Simulation summary

formula; symmetry; system; functional; remark; result
AgCu3Zn4 intermetallic; P4/mmm; uniaxial [001] strain of +1.5%; r2SCAN+D3(BJ); doubtful: the k-mesh, or the interpolation on it, may be too coarse; "strain energy 0.520 meV per atom; σ_uniaxial (tensile > 0) 0.671 GPa"
Co4Zr6Si3Ge3; Amm2; -; HSE06; -; D(E) averaged from about 0.4 eV below to about 0.4 eV above EF 0.542 states/eV per atom
NiSr2O2ClI; I4mm; -; PBEsol; -; magnetic moment 0.1 Bohr magnetons per atom
europium nickel tin germanide (EuNiSnGe2); I4mm; with the lattice vectors of CaNiSnGe2; r2SCAN; -; magnetic moment 1.4 Bohr magnetons per atom
zirconium scandium boride (ZrScB4); P6/mmm; -; LDA; -; V/N 10 Å³ per atom
Cr6CSe2; C2/m; -; PBEsol; -; D(E) averaged from about 0.2 eV below to about 0.2 eV above EF 0.966 states/eV per atom
Ga6As3P2Sb; Cm; uniaxial [001] strain of +3%; r2SCAN+D3(BJ); -; "strong-absorption onset (α = 10 μm⁻¹) 1.540 eV; 589 nm reflectivity 40.78 %; refractive index at 193 nm 1.184; extinction coefficient κ (λ = 193 nm) 2.535"
HfPdCdAl intermetallic; F-43m; -; PBEsol; -; lowest optical phonon frequency at Γ (imaginary shown as negative) 93.70 cm⁻¹
ZnGeP2 (zinc germanium phosphide); Aem2; -; r2SCAN; -; "median optical excitation energy 4.241 eV; configurational energy (I-42d ordering taken as zero) 34.94 meV per atom"
lithium indium gallium telluride (Li2InGaTe4); I-42m; -; PBEsol; -; formation energy per atom -0.6 eV/atom
PbCd2Se2Te; P3m1; on the lattice of PbSn2Se2Te; SCAN+rVV10; -; computed bandgap 0.4 eV
MoRh6Ga intermetallic; P4/mmm; -; SevenNet-0 (machine-learned potential); -; formation energy per atom -0.3 eV/atom
Pd3SeS5; R3; with the lattice vectors of Pt3SeS5; r2SCAN+D3(BJ); -; "average distance from each atom to its closest neighbor 2.405 angstrom; average distance from the Pd site to its 6 nearest neighbors 2.414 angstrom"
magnesium tin antimonide (MgSn2Sb2); R-3m; with the lattice vectors of MgSn2As2; PBEsol+SOC; -; computed bandgap 0.0 eV
C5H6N2O4; P-1; at a pressure of 1.5 GPa; LC-ωPBE; -; computed smallest valence-to-conduction band gap at the same k-point 10.77 eV
CoAg6Al; P4/mmm; -; PET-OMat-S (machine-learned potential); not the ground state; "modulus of rigidity (Hill average) 27.38 GPa; isotropic Young's modulus in the Voigt–Reuss–Hill (VRH) scheme 75.03 GPa; stiffness matrix element C11 120.3 GPa; stiffness matrix element C12 81.00 GPa; stiffness matrix element C13 88.12 GPa; stiffness matrix element C33 109.8 GPa"